## theta-Al2O3, H-Mg pair (H(i)–Mg(Al)), charge -1, spin 1/2, on the Al site with 6 O at a mean 1.93 Å, about C1 symmetry
DD-PBE0 on HSE06 geometries results
remark: this charge is never the stable one
sum of Al atomic spin populations: 0.09 electrons
sum of H atomic spin populations: 0.51 electrons
sum of Mg atomic spin populations: 0.00 electrons
sum of O atomic spin populations: 0.40 electrons